trigonal rubidium hexafluorostannate (Rb2SnF6) (space group P-3m1, No. 164), (10-10) surface plane, film thickness 5.4 Å by DFT (PBE) -> electron affinity 1.8 eV
Al3PAs2 (space group P3m1), (11-20) surface, 4.0 Å film by PBE+D3 -> electron affinity 3.7 eV